Within LAK on r2SCAN geometries, an In atom (bonded to 6 O at 2.09 to 2.31 Å) in amorphous In-Ga-Zn oxide (In:Ga:Zn = 1:1:2) (defect-free, quenched sample 3) (remark: such values missed their lab check, which had only other elements; a learned potential made the glass) is found to have a ¹¹⁵In C_Q of -204 MHz.
Within r²SCAN, an O atom (bonded to 3 In and 1 Ga at 1.93 to 2.43 Å) in InGaZnO4 in a low-density amorphous state at 5.53 g/cm³ (defect-free, quenched sample 4) (remark: such values missed their lab check; a learned potential made the glass) is found to have a ¹⁷O quadrupole coupling constant (C_Q) of 2.82 MHz and a quadrupolar asymmetry of 0.70.
Within RPBE//rev-vdW-DF2, the bond-breaking step CH3CHCH2* → CH2CHCH2* + hydrogen adatom on rhodium (111) with a preadsorbed CH3C density of 4.0 nm⁻² (1.01 nm² cell) (remark: not checked against measurements) is found to have a reaction energy relative to isolated adsorbed species, without coadsorbate interactions of -0.28 eV.
gaseous ZrCl4(OMe2)⁻ (doublet, anion of: tetrachloro(dimethyl ether)zirconium) was studied in ωB97X-D3(BJ), where its shortest Zr–Cl bond length (central atom to ligand) equals 2.452 angstrom, its center-to-ligand d_max(Zr–Cl) equals 2.457 angstrom, its Zr–O separation equals 2.407 angstrom, its smallest ∠(Cl–Zr–Cl) equals 94 deg, its widest angle at zirconium between two Zr–Cl bonds equals 124 deg and its smallest Cl–Zr–O bond angle equals 79 deg.